{"formula": "β-Si3N4(0001) with 6.0 NH2 and 6.0 NH per nm²", "case": "C atom (in a molecule with no bond to the surface; bonded to 2 C and 2 Co) of intact adsorbed dicobalt hexacarbonyl tert-butylacetylene, coverage 0.67 per nm²", "xc": "HSE06 ΔSCF on r2SCAN+rVV10 geometries", "remark": "its lab check passed, but had no case like this; less sure, as electrons probably drifted into a level that the hole pulls down", "C 1s core-level binding energy (CLBE, from the surface's pre-adsorption vacuum level, aligned to one measured peak) [eV]": 289.34}
{"formula": "bare Ge(100) in the p(2×2) buckled-dimer reconstruction", "case": "C atom (in C9H17N2Zr; bonded to H, 2 C and Zr; one of 5 alike) of the adsorbed product of the step ZrCp(NMe2)3 → Zr(C5H5)(NMe2)2* + NMe2*, 0.78 nm⁻² coverage", "xc": "r2SCAN ΔSCF on r2SCAN+rVV10 geometries", "remark": "its lab check passed, but had no case like this; the product may have lower forms; less sure, as electrons probably drifted into a level that the hole pulls down", "C 1s core-level binding energy (CLBE, from the surface's pre-adsorption vacuum level, aligned to one measured peak) [eV]": 289.95}
{"formula": "clean Mo(110)", "case": "C atom (bonded to 3 H and Zn, and to Mo of the surface) of intact adsorbed ZnMe2, 0.89 nm⁻² coverage", "xc": "PBEsol ΔSCF on r2SCAN+rVV10 geometries", "remark": "its lab check passed, but had no case like this; at best metastable, as a reacted form is lower", "C 1s BE (vs. EF, one-point calibration to experiment) [eV]": 283.37}
{"formula": "clean anatase TiO2(101)", "case": "C atom (bonded to 3 H and N; one of 2 alike) of intact adsorbed HNMe2, 0.86 nm⁻² coverage", "xc": "PBEsol ΔSCF on r2SCAN+rVV10 geometries", "C 1s core-level binding energy (CLBE, from the surface's pre-adsorption vacuum level, aligned to one measured peak) [eV]": 291.28}
{"formula": "hydroxylated (0001) surface of wurtzite ZnO with 5.6 bridging OH groups per nm²", "case": "C atom (in C3H9O3Sn; bonded to 3 H and O; one of 3 alike) of the adsorbed product of the step O-H* + Sn(OMe)4 → O-Sn(OMe)3* + MeOH, 0.92 nm⁻² coverage", "xc": "PBEsol ΔSCF on r2SCAN+rVV10 geometries", "remark": "its lab check passed, but had no case like this; the slab has an unscreened polarization field; the slab's own field lowers the top's lines by roughly 0.2 eV against the substrate's; the product may have lower forms", "C 1s core-level binding energy (CLBE, from the surface's pre-adsorption vacuum level, aligned to one measured peak) [eV]": 289.38}
{"formula": "hydroxylated hexagonal La2O3(0001) surface at a coverage of 10.0 OH nm⁻²", "case": "C atom (in C7H12NOZr; bonded to H, 2 C and Zr; one of 5 alike) of the adsorbed product of the step O-Zr(C5H5)(NMe2)2* + H2O → O-Zr(C5H5)(NMe2)(OH)* + HNMe2 (earlier: ZrCp(NMe2)3 binds at O-H and loses NMe2 as HNMe2), 0.83 nm⁻² coverage", "xc": "PBEsol ΔSCF on r2SCAN+rVV10 geometries", "remark": "its lab check passed, but had no case like this; one of several forms of this termination; the surface is metastable, as it has a lower form; the product may have lower forms; a little less sure, as it converged slowly", "C 1s core-level binding energy (CLBE, from the surface's pre-adsorption vacuum level, aligned to one measured peak) [eV]": 288.18}
{"formula": "Ru(0001) slab with an ordered (2×2) overlayer of O adatoms in threefold hcp positions (¼ monolayer)", "case": "C atom (bonded to O and 2 C; one of 2 alike) of intact adsorbed 2,2,6,6-tetramethyl-3,5-heptanedione (enol), 0.57 nm⁻² coverage", "xc": "RPBE ΔSCF on r2SCAN+rVV10 geometries", "remark": "its lab check passed, but had no case like this", "C 1s BE (vs. EF, one-point calibration to experiment) [eV]": 285.49}
{"formula": "α-cristobalite SiO2(101) surface with 4.9 OCH3 groups per nm²", "case": "C atom (in CH3; bonded to 3 H, and to C of the surface) of reacted AlMe3 (split into C2H6Al (on O) and C2H6 (with CH3 from the slab, with no bond to the surface)), 0.61 nm⁻² coverage", "xc": "r2SCAN ΔSCF on r2SCAN+rVV10 geometries", "remark": "its lab check passed, but had no case like this; other products may be lower", "C 1s core-level binding energy (CLBE, from the surface's pre-adsorption vacuum level, aligned to one measured peak) [eV]": 289.15}
{"formula": "pristine GaN(10-10)", "case": "C atom (bonded to 3 F and C; one of 2 alike) of intact adsorbed hexafluoroacetylacetone (enol), 1.01 nm⁻² coverage", "xc": "PBEsol ΔSCF on r2SCAN+rVV10 geometries", "remark": "its lab check passed, but had no case like this; at best metastable, as a reacted form is lower; less sure, as electrons probably drifted into a level that the hole pulls down", "C 1s core-level binding energy (CLBE, from the surface's pre-adsorption vacuum level, aligned to one measured peak) [eV]": 296.71}
{"formula": "amorphous HfO2 bearing 6.7 OH groups per square nanometer", "case": "C atom (in a molecule with no bond to the surface; bonded to H and 2 C; one of 2 alike) of intact adsorbed pyrrole, 0.84 nm⁻² coverage", "xc": "HSE06 ΔSCF on r2SCAN+rVV10 geometries", "remark": "its lab check passed, but had no case like this; one small patch, and a learned potential made the glass", "C 1s core-level binding energy (CLBE, from the surface's pre-adsorption vacuum level, aligned to one measured peak) [eV]": 289.13}
{"formula": "Pt(111), with a quarter layer of O in fcc hollows (2×2)", "case": "C atom (in C5H5Ru; bonded to H, 2 C and Ru; one of 5 alike) of the adsorbed product of the step RuCp2 → Ru(C5H5)* + C5H5*, coverage 0.94 per nm²", "xc": "r2SCAN ΔSCF on r2SCAN+rVV10 geometries", "remark": "its lab check passed, but had no case like this; the program warned about the relaxation's electronic state; the product may have lower forms", "C 1s BE (vs. EF, one-point calibration to experiment) [eV]": 284.53}
{"formula": "amorphous Al2O3 bearing 7.2 OH groups per square nanometer", "case": "C atom (bonded to 3 H and N; one of 10 alike) of intact adsorbed Ta(NMe2)5, 0.45 nm⁻² coverage", "xc": "HSE06 ΔSCF on r2SCAN+rVV10 geometries", "remark": "its lab check passed, but had no case like this; one small patch, and a learned potential made the glass; the surface is metastable, as it has a lower form; partly dissociated, with a bond stretched by over 18%; at best metastable, as a reacted form is lower; a bond of the surface opens", "C 1s core-level binding energy (CLBE, from the surface's pre-adsorption vacuum level, aligned to one measured peak) [eV]": 290.32}
{"formula": "clean Ta(110)", "case": "C atom (in C6H14NSi; bonded to 3 H and C; one of 4 alike) of reacted SiH3(NiPr2) (split into C6H14NSi (on Ta) and 3 × H (on Ta)), 0.81 nm⁻² coverage", "xc": "PBEsol ΔSCF on r2SCAN+rVV10 geometries", "remark": "its lab check passed, but had no case like this; other products may be lower; the hole is probably overscreened in this small cell; a charge-transfer final state, so the main line may lie higher", "C 1s BE (vs. EF, one-point calibration to experiment) [eV]": 284.67}
{"formula": "bare W(110)", "case": "C atom (bonded to 3 H and C; 2.8 Å above the adsorbate-free surface's top heavy atom) of intact adsorbed ZnEt2, coverage 0.88 per nm²", "xc": "RPBE ΔSCF on r2SCAN+rVV10 geometries", "remark": "its lab check passed, but had no case like this; at best metastable, as a reacted form is lower", "C 1s BE (vs. EF, one-point calibration to experiment) [eV]": 284.41}
{"formula": "pristine TiN(100)", "case": "C atom (in C2H5; bonded to 3 H and C) of the adsorbed product of the step ZnEt2 → ZnEt* + Et*, 0.86 nm⁻² coverage", "xc": "r2SCAN ΔSCF on r2SCAN+rVV10 geometries", "remark": "its lab check passed, but had no case like this; the product may have lower forms", "C 1s BE (vs. EF, one-point calibration to experiment) [eV]": 284.99}
{"formula": "ZrO2(-111) (monoclinic, hydroxylated, bridging OH at 4.5 nm⁻²)", "case": "C atom (bonded to H and 2 C; one of 4 alike) of intact adsorbed HfCp2Cl2, 0.75 nm⁻² coverage", "xc": "r2SCAN ΔSCF on r2SCAN+rVV10 geometries", "remark": "its lab check passed, but had no case like this; partly dissociated, with a bond stretched by over 18%; at best metastable, as a reacted form is lower; a bond of the surface opens", "C 1s core-level binding energy (CLBE, from the surface's pre-adsorption vacuum level, aligned to one measured peak) [eV]": 288.23}